Computed values

CaRhIrSi2 in I-4m2, No. 119 by r2SCAN meta-GGA -> optical dielectric constant (real part, 633 nm) 2.1, optical dielectric constant (imaginary part, 633 nm) 16
Y6IrSe5 in C2/m, No. 12 by r2SCAN meta-GGA -> optical dielectric constant (real part, 633 nm) 2.4, optical dielectric constant (imaginary part, 633 nm) 7.2
LaMg2Pd2 in I4/mmm, No. 139 by r2SCAN meta-GGA -> optical dielectric constant (real part, 633 nm) -9.5, optical dielectric constant (imaginary part, 633 nm) 10
Ca8MgCu2 in C2/m, No. 12 by r2SCAN meta-GGA -> optical dielectric constant (real part, 633 nm) -9.9, optical dielectric constant (imaginary part, 633 nm) 6.2